Calculated properties

r²SCAN+rVV10 gives NbTaPbO6 (Cm) a ΔHf of -2.69 eV/atom.
MACE-MPA-0 (machine-learned potential) gives SnMnTl2S4 (I-42m) a ΔHf of -0.44 eV/atom.
r²SCAN predicts that AlGa2In (P4/mmm) has a ΔHf of 0.17 eV/atom.
GGA-PBEsol gives VCsTe2 (C2/c) a ΔHf of -0.55 eV/atom.